{"formula": "Ti₂ZrSb", "sg": "No. 131", "xc": "r2SCAN meta-GGA", "calculated band gap Eg [eV]": 0.0}